First-principles data

hcp Sr, (10-10) face, 10.9 Å film; GGA-PBE; work function 2.5 eV [experiment: Sr (phase not stated): work function 2.59 eV (polycrystal, less well substantiated, thermionic)]
orthorhombic MoZrP<sub>2</sub> (Imm2), (010) face, 6.8 Å film; WC; work function 4.3 eV
HfZrN2 (Pmmn), (100) surface, 4.7 Å film; GGA-PBEsol; work function 3.7 eV
rhombohedral GeBi<sub>2</sub>Te<sub>4</sub> (R3m), 2D sheet, 2 layers; DFT-LDA (remark: doubtful); work function 4.4 eV
L21 InCu<sub>2</sub>Sc, (110) face, 4.5 Å film; GGA-PBE; work function 4.0 eV
orthorhombic MoGeSi (Pmn2<sub>1</sub>), (100) face, 10.1 Å film; GGA-PBE; work function 4.6 eV
TaMo, (010) film, about 14 Å thick ({110} on the underlying cubic axes); BLYP; work function 4.3 eV
SnZrS<sub>2</sub>Se<sub>2</sub>, 2D sheet; GGA-PBE (remark: doubtful); work function 6.1 eV
tetragonal NbP (I4<sub>1</sub>md), (110) face, 7.0 Å film; GGA-PBEsol; work function 4.0 eV
cubic BiPb (Fm-3m), (001) face, 16.0 Å film; GGA-PBEsol; work function 4.3 eV
cubic MoC (F-43m), (110) face, 11.5 Å film; GGA-PBEsol; work function 4.9 eV [experiment: MoC (phase not stated): work function 3.8 eV]
FeB-type TiSi (Pnma), (100) surface, 9.8 Å film; GGA-PBE; work function 3.0 eV
cubic AgSe (F-43m), (110) face, 10.3 Å film; GGA-PBE; work function 5.8 eV
rhombohedral Si<sub>2</sub>CGe (R3m), (11-20) face, 8.5 Å film; GGA-PBEsol; work function 4.5 eV
orthorhombic AlCuRhNi (Pmm2), (110) face, 8.6 Å film; GGA-PBE; work function 4.9 eV
rammelsbergite (NiAs2) (Pnnm), (100) surface, 11.7 Å film; GGA-PBE; work function 4.6 eV
Al<sub>2</sub>CoMn, thin (110)-oriented layer, about 8 Å thick; r2SCAN meta-GGA (remark: doubtful); work function 4.7 eV
Ge2SSe, Al substituting for Ge (next to 2 S and 1 Se) in a sheet, 6.25% Al; GGA-PBEsol (remark: doubtful); work function 4.1 eV
hexagonal MoP (P-6m2), (11-20) face, 8.1 Å film; GGA-PBE; work function 4.5 eV
CsTaTe3 (P63/mmc, hexagonal), (10-10) surface plane, t_film = 6.9 Å; WC; work function 3.7 eV
δ-WN (P-6m2), (11-20) face, 7.1 Å film; r2SCAN meta-GGA; work function 4.5 eV [experiment: WN (phase not stated): work function 5 eV]
cubic Pt<sub>3</sub>Li<sub>2</sub>B (P4<sub>3</sub>32), (001) face, 5.1 Å film; BLYP; work function 3.9 eV
WGeSi, thin (110)-oriented layer, about 9 Å thick; GGA-PBE; work function 4.4 eV
orthorhombic WTa (Cmmm), (100) face, 11.2 Å film; GGA-PBEsol; work function 4.1 eV